First-principles data

Within r2SCAN meta-GGA, the (112) surface of La2Si [I4/mcm] is found to have an E_surf of 0.8 J/m^2. The (011) surface of OsAs4 [P21/c] was studied in r2SCAN+rVV10, where its E_surf equals 1.1 J/m^2. Within r2SCAN meta-GGA, the (11-20) surface of AlCu3LiSbO6 [P312] is found to have an E_surf of 1.1 J/m^2. The (11-2) surface of Sc2Ca7O10 [C2/m] was studied in r2SCAN meta-GGA, where its E_surf equals 0.8 J/m^2. Within r2SCAN+U, the (001) surface of Mn8Ca7Si17O48 [P1] (remark: perhaps lowered by a distortion) is found to have an E_surf of 0.8 J/m^2. Within r2SCAN+rVV10, the (001) surface of VO(AsO4) [Pnma] is found to have an E_surf of 0.7 J/m^2. Within r2SCAN meta-GGA, the (131) surface of SnHgSCl2 [Cmcm] is found to have an E_surf of 0.2 J/m^2. Within DFT (PBEsol), the (101) surface of lanthanum diarsenide [P21/c] is found to have an E_surf of 0.7 J/m^2. The (11-2) surface of lanthanum(III) molybdate [C2/c] was studied in r2SCAN meta-GGA, where its E_surf equals 0.5 J/m^2. Within r2SCAN+rVV10, the (10-11) surface of NaGe10MoTe8Se4 [P3m1] is found to have an E_surf of 0.4 J/m^2. Within r2SCAN+rVV10, the (001) surface of Nb3Ge5As [C2] is found to have an E_surf of 1.8 J/m^2. Within r2SCAN meta-GGA, the (100) surface of Ni4ScSi [Cmmm] (spin-restricted) is found to have an E_surf of 2.1 J/m^2. Within r2SCAN+rVV10, the (100) surface of GaInSb2 [Pmc21] is found to have an E_surf of 0.5 J/m^2. Within r2SCAN meta-GGA, the (111) surface of Pd12W [Im-3] is found to have an E_surf of 1.7 J/m^2. Within r2SCAN meta-GGA, the (100) surface of RuLiO2 [C2/m] is found to have an E_surf of 0.9 J/m^2. The (0001) surface of LiBC [P-6m2] was studied in r2SCAN meta-GGA, where its E_surf equals 1.2 J/m^2. Within r2SCAN meta-GGA, the (111) surface of Al2TaLi [P4/mmm] is found to have an E_surf of 1.8 J/m^2. The (10-3) surface of monoclinic tungsten dioxide [P21/c] was studied in r2SCAN+U, where its E_surf equals 1.7 J/m^2. The (100) surface of Be2Hg16GdLiSe20 [P-4] was studied in r2SCAN+rVV10, where its E_surf equals 0.4 J/m^2. Within r2SCAN meta-GGA, the (111) surface of Sr6Si2O9Te [Fm-3m] is found to have an E_surf of 1.1 J/m^2. The (001) surface of Pd2CsGeAs [P21/m] was studied in r2SCAN meta-GGA, where its E_surf equals 0.3 J/m^2. Within r2SCAN meta-GGA, the (110) surface of half-Heusler RuNbSb [F-43m] is found to have an E_surf of 2.0 J/m^2. The (10-2) surface of GdIn7TeSe19 [P1] was studied in r2SCAN+rVV10, where its E_surf equals 0.2 J/m^2. Within r2SCAN meta-GGA, the (010) surface of Na2Ba3Ca5B6N12 [P2/m] (remark: may be polar) is found to have an E_surf of 1.2 J/m^2. The (111) surface of CuNdO3 [Pbcm] was studied in r2SCAN meta-GGA, where its E_surf equals 1.0 J/m^2. The (113) surface of Ag5Cu2Pt [P4/mmm] was studied in r2SCAN meta-GGA, where its E_surf equals 1.2 J/m^2. The (001) surface of PdIn14Ge6S28 [P-1] was studied in r2SCAN meta-GGA, where its E_surf equals 0.2 J/m^2. The (112) surface of CoW4B4 [C2/m] (spin-restricted) was studied in r2SCAN meta-GGA, where its E_surf equals 2.9 J/m^2. Within r2SCAN meta-GGA, the (110) surface of Si3P4 [Pmn21] is found to have an E_surf of 0.9 J/m^2. The (112) surface of Pd2IrSb2Te [Pnma] was studied in r2SCAN meta-GGA, where its E_surf equals 0.8 J/m^2. The (101) surface of Ta2Ti3Zn2O13 [P-1] was studied in r2SCAN meta-GGA, where its E_surf equals 1.1 J/m^2. Within r2SCAN meta-GGA, the (110) surface of Ni4YSi [Cmmm] (spin-restricted) is found to have an E_surf of 2.0 J/m^2.